DFT results

1. Pd$_7$Cd in #225: DFT (r2SCAN) (remark: doubtful) density of states within about 0.2 eV of the Fermi level 1.358 states/eV per atom
2. Rh, +1% uniaxial deformation along [110]: DFT (PBEsol) density of states within about 0.2 eV of the Fermi level 1.303 states/eV per atom, mean Fermi velocity 6.131 10⁵ m/s, energy relative to the unstrained cell 1.926 meV/atom, uniaxial stress, positive in tension 4.405 GPa
3. TiTe$_2$, atomically thin sheet: DFT (LDA) density of states within about 0.2 eV of the Fermi level 0.506 states/eV per atom
4. body-centered cubic Sr, under biaxial strain of +1.5% in the (111) plane: DFT (LDA) density of states within about 0.2 eV of the Fermi level 1.020 states/eV per atom, mean Fermi velocity 3.141 10⁵ m/s, energy relative to the unstrained cell 2.376 meV/atom, mean in-plane stress, positive in tension 0.539 GPa
5. Nb5Pd2 in I4/mmm: DFT (r2SCAN) density of states within about 0.2 eV of the Fermi level 0.862 states/eV per atom, shear modulus (Hill average) 45.75 GPa, Young's modulus (Hill average) 126.8 GPa, elastic constant C11 242.3 GPa, elastic constant C12 175.9 GPa, elastic constant C13 143.3 GPa
6. PdAuIn in #107, -1.5% uniaxial deformation along [001]: DFT (r2SCAN) density of states within about 0.2 eV of the Fermi level 0.340 states/eV per atom, mean Fermi velocity 11.00 10⁵ m/s, energy relative to the unstrained cell 0.937 meV/atom, uniaxial stress, positive in tension -1.022 GPa
7. Ta$_2$Si$_3$C$_2$Ge$_3$ in #160: MS2 density of states within about 0.2 eV of the Fermi level 0.577 states/eV per atom
8. Zr$_3$O in #167, under biaxial strain of +3% in the (11$\bar{2}$0) plane: hybrid DFT (HSE06) density of states within about 0.2 eV of the Fermi level 0.285 states/eV per atom, energy relative to the unstrained cell 21.34 meV/atom, mean in-plane stress, positive in tension 5.203 GPa
9. TaVCN in R-3m: TPSS density of states within about 0.2 eV of the Fermi level 0.395 states/eV per atom
10. TaNiAgAl in F-43m: DFT (LDA) density of states within about 0.2 eV of the Fermi level 0.597 states/eV per atom, mean Fermi velocity 3.032 10⁵ m/s
11. gamma-Nb$_4$N$_3$ in #139: DFT (r2SCAN) density of states within about 0.2 eV of the Fermi level 0.363 states/eV per atom
12. TiTa4W5 in P4/mmm: LDA (VWN) density of states within about 0.2 eV of the Fermi level 0.910 states/eV per atom
13. Fe3Sn2Ge in P6/mmm, spins parallel: DFT (r2SCAN) density of states within about 0.2 eV of the Fermi level 0.491 states/eV per atom, largest spin moment on one atom 2.567 μB
14. BaIrRh$_2$In$_4$ in #166: r2SCAN+SOC density of states within about 0.2 eV of the Fermi level 0.516 states/eV per atom
15. rock-salt HgTe in Fm-3m, at 2 GPa: SCAN density of states within about 0.2 eV of the Fermi level 0.550 states/eV per atom, mean Fermi velocity 8.933 10⁵ m/s
16. CoNiAs in #216: OFR2 density of states within about 0.2 eV of the Fermi level 0.777 states/eV per atom, mean Fermi velocity 3.068 10⁵ m/s, energy relative to the P-62m structure -24.70 meV/atom
17. SrPdP in #194: DFT (r2SCAN) density of states within about 0.2 eV of the Fermi level 0.529 states/eV per atom, shear modulus (Hill average) 36.66 GPa, Young's modulus (Hill average) 95.58 GPa, elastic constant C11 156.8 GPa, elastic constant C12 88.28 GPa, elastic constant C13 39.31 GPa
18. Y$_2$Pt$_4$ZnGa$_3$ in #115, -3.6% uniaxial deformation along [110]: DFT (LDA) density of states within about 0.2 eV of the Fermi level 0.428 states/eV per atom
19. Zr3TiC2Pb2 in P3m1: SOGGA11 density of states within about 0.2 eV of the Fermi level 0.479 states/eV per atom
20. WNi4Al3 in I4/mmm: DFT (LDA) density of states within about 0.2 eV of the Fermi level 0.528 states/eV per atom
21. Ge3SSe3Te2 in P3m1: mBEEF density of states within about 0.2 eV of the Fermi level 0.457 states/eV per atom
22. CrOF$_2$ in #123: DFT (r2SCAN) (remark: not the ground state) density of states within about 0.2 eV of the Fermi level 0.149 states/eV per atom, spin polarisation near the Fermi level 100 %, shear modulus (Hill average) 81.56 GPa, Young's modulus (Hill average) 207.0 GPa, elastic constant C11 350.8 GPa, elastic constant C12 21.42 GPa
23. MoPt2-type VNi$_2$, under biaxial strain of +1.2% in the (001) plane: DFT (r2SCAN) density of states within about 0.2 eV of the Fermi level 0.861 states/eV per atom, mean Fermi velocity 3.498 10⁵ m/s, energy relative to the unstrained cell 4.479 meV/atom, mean in-plane stress, positive in tension 5.125 GPa
24. TiMo2S2Se4 in P3m1, -1% uniaxial strain along [1-100]: MS-B86bl density of states within about 0.2 eV of the Fermi level 0.229 states/eV per atom
25. Pd$_4$LiAg$_2$ in #71: hybrid DFT (HSE06) density of states within about 0.2 eV of the Fermi level 0.302 states/eV per atom
26. Hf$_2$Mo$_2$C$_3$ in #166: DFT (PBEsol) density of states within about 0.2 eV of the Fermi level 0.472 states/eV per atom
27. VS in #109: vdW-DF3-opt2 density of states within about 0.2 eV of the Fermi level 0.868 states/eV per atom, mean Fermi velocity 2.684 10⁵ m/s
28. ordered FeSi$_{0.5}$Ge$_{0.5}$ in #4: AM05 density of states within about 0.2 eV of the Fermi level 0.931 states/eV per atom, spin polarisation near the Fermi level -40.18 %, largest spin moment on one atom 1.005 μB
29. Pd$_4$Ag$_2$Au$_3$ in #71: DFT (PBEsol) density of states within about 0.2 eV of the Fermi level 0.534 states/eV per atom
30. NbPt$_2$Al in #225: DFT (LDA) density of states within about 0.2 eV of the Fermi level 0.783 states/eV per atom, mean Fermi velocity 4.474 10⁵ m/s
31. MnCu$_3$Te$_4$ in #215: mBEEF density of states within about 0.2 eV of the Fermi level 0.532 states/eV per atom, spin polarisation near the Fermi level 10.59 %, largest spin moment on one atom 3.644 μB
32. Ti$_5$V$_2$ in #166: SCAN density of states within about 0.2 eV of the Fermi level 1.308 states/eV per atom